Computed values

Task: estimate the PBEsol on rescaled r2SCAN geometries result for a free-standing 1.17 nm diameter [100] nanowire of RuAl (space group Pm-3m) (24 atoms per repeat, as Al12Ru12) (remark: not checked against measurements).
Answer: excess energy with respect to bulk at 0 K 0.803 eV atom⁻¹ and surface excess energy based on nominal area at 0 K 2.84 J/m²

Task: estimate the DFT-HSE06 result for S on O's site in rutile SnO2 (space group P42/mnm) (with the pure elements as reservoirs) (remark: an unsure finite-size correction; not checked against measurements).
Answer: defect formation energy at the valence band maximum (q = +6) -3.23 eV

Q: What does r2SCAN+rVV10 give for t-ZrO2:Mg (P42/nmc) with 9.38% Mg on the cation sublattice and 4.69% charge-compensating V_O on the O sublattice (stress-free, Zr29Mg3O61 SQS supercell, one configuration) (remark: not checked against measurements)?
A: The shortest lattice parameter of the pseudocubic cell is 5.070 Å, the median of the three pseudocubic lattice parameters is 5.073 Å and the long-axis lattice parameter of the pseudocubic cell is 5.132 Å.

Task: estimate the rev-vdW-DF2//r2SCAN+rVV10 result for HfCl4 adsorbed on a full inhibitor layer of butylamine (bound by BuNH2 → C4H10N* + ½ H2; 6.1 per nm²) on clean W(110) (surface cell area 1.48 nm²) (remark: not checked against measurements).
Answer: non-dissociative adsorption energy (negative if bound) -0.30 eV

Q: What does HSE06+D3(BJ)//r2SCAN+rVV10 give for a single Au adatom on monolayer h-BN (no chemical reaction with the support) (remark: the same calculation in r2SCAN+rVV10 missed its lab check)?
A: The E_bind vs. free atom (> 0 if bound) is 0.32 eV.

Q: What does DFT-r2SCAN give for an O atom (bonded to 2 In and 1 Ga; 3.91 Å from the defect) at interstitial H (charge +1; as a hydroxyl; nearest metals Ga at 2.4 Å, In at 2.7 Å, In at 2.8 Å, Ga at 3.1 Å and Ga at 3.3 Å) in amorphous In-Ga-O with In:Ga = 1:1 (remark: such values missed their lab check; a learned potential made the glass)?
A: The nuclear quadrupole coupling constant C_Q of ¹⁷O is 4.93 MHz and the EFG asymmetry parameter η is 0.49.

Task: estimate the r2SCAN+rVV10//rev-vdW-DF2 result for the reaction Ir(Me-amd)(CO)2* + O* → Ir(CH3NC(CH3)NCH2)(CO)2* + OH* on Ir(111) (Me-amd: N,N'-dimethylacetamidinate) (remark: the same calculation in rev-vdW-DF2 missed its lab check).
Answer: E_TS − E_IS, with the reactants adsorbed separately as the initial state 1.35 eV

Task: estimate the r2SCAN + T-matrix and Boltzmann transport result for Ga-site Y in zinc-blende gallium phosphide (uncharged defects, concentration 1×10^20 cm^-3) (remark: this method missed its lab check).
Answer: reduction in lattice thermal conductivity at 300 K 68 % and extra thermal resistivity at T = 300 K 20 m K/kW

Task: estimate the PBEsol ΔSCF on HSE06 geometries result for a Si atom (bonded to 4 C at 1.83 to 2.01 Å; 0.8 Å into the 4H-SiC from the interface at the Si face (0001) of 4H-SiC) in a stack of SiO2 on the {0001} faces of 4H-SiC (structural model 2) (remark: atoms' shifts narrowly missed their lab check; one small model of the interface; the frozen core made Si's shifts 12% too large in test molecules).
Answer: Si 2p core-level shift with respect to the mean binding energy in the 4H-SiC interior 0.00 eV, initial-state contribution to the Si 2p core-level shift relative to the mean line inside the 4H-SiC -0.02 eV and final-state term of ΔE_B(Si 2p) relative to the mean line inside the 4H-SiC layer 0.02 eV

Task: estimate the HSE06 ΔSCF on r2SCAN geometries result for a defect pair of Ga-site Al and a Zn vacancy defect in IGZO (InGaZnO4) (space group P2/m, #10) (Ga and Zn ordered in rows, charge -2, atom: O with 1 Al at 1.76 Å, 1 Ga at 1.83 Å and 1 Zn at 2.14 Å, 1.8 Å from the defect) (remark: such values missed their lab check).
Answer: O 1s core-level shift relative to the same site in the perfect crystal -1.53 eV and O 1s XPS chemical shift vs. the mean of all oxygen sites in the defect-free crystal -1.26 eV

Task: estimate the r2SCAN+rVV10 on rescaled r2SCAN geometries result for interstitial O (O_{i}) diffusion in titanium diboride (TiB2) (space group P6/mmm, #191) (remark: not checked against measurements).
Answer: activation energy for migration in the (001) plane neglecting zero-point energy 0.79 eV and diffusion barrier in the (001) plane with r2SCAN zero-point correction 0.75 eV

Task: estimate the r2SCAN+rVV10 result for the etch step (*Si)2GeCl2 → the surface without it + GeCl2(g) (GeCl2 leaving; once the site has reacted with 1 Cl2) on Si0.5Ge0.5(100)-(2×1), with one Cl on each dimer atom (at a site where one Ge atom starts bonded to Cl at 2.14, Cl at 2.24, Si at 2.37, Si at 2.46 Å, 1.22 nm² cell) (remark: includes the strain of a crowded layer; one random arrangement of the alloy).
Answer: zero-point correction to the activation barrier -0.04 eV and zero-point vibrational energy correction to the reaction energy, final state the separated products -0.08 eV